DFT results

With r2SCAN+D3(BJ)-ATM, we obtain for trigonal NaRhS₂ (space group P3̄m1, no. 164) an average electron effective mass of 0.40 m₀.

With mTASK, we obtain for Ba2MgSeO6 (space group Fm-3m) an average electron effective mass of 0.41 m₀.

Calculations on trigonal TlPbGaBr₆ (space group P3, no. 143) with GGA-PBEsol yield an average electron effective mass of 1.10 m₀.

Calculations on orthorhombic Cd₂Al₂O₅ (space group Ima2, no. 46) with HSE yield an average electron effective mass of 0.29 m₀.

Calculations on tetragonal ZnIn₂SnP₄ (space group I4̄2m, no. 121) with GGA-PBEsol yield an average electron effective mass of 0.06 m₀.

Calculations on hexagonal KLaPo₂ (space group P6₃/mmc, no. 194) with PBEsol+SOC yield an average electron effective mass of 0.50 m₀.

Calculations on tetragonal Sc₄InN₅ (space group I4/m, no. 87) with GAM yield an average electron effective mass of 0.55 m₀.

Calculations on monoclinic In₂GeBr₂I₂ (space group C2/m, no. 12) with r²SCAN (remark: doubtful: it relaxed to a cell whose proportions differ from the given one's by over 8%) yield an average electron effective mass of 0.41 m₀.

Calculations on triclinic Al₃GaO₄ (space group P1, no. 1) with vdW-DF2 yield an average electron effective mass of 0.36 m₀.

With LDA, we obtain for tetragonal Cs₂AuCl (space group P4/mmm, no. 123) an average electron effective mass of 0.32 m₀.

With r2SCAN+D4, we obtain for rhombohedral BaSrS₂O₆ (space group R3̄, no. 148) an average electron effective mass of 1.58 m₀.

Calculations on tetragonal Cu₂AlBSe₄ (space group I4̄, no. 82) with r²SCAN yield an average electron effective mass of 0.16 m₀.